{"compound": "In2Au2B", "space_group": "No. 71", "system": "lattice parameters set to Ir2In2B values", "method": "HSE06", "calculated energy gap [eV]": 0.00}
{"compound": "PtRbO6I", "space_group": "No. 149", "system": "(11-20) biaxial strain, ε = +0.8%", "method": "SCAN", "calculated energy gap [eV]": 2.54}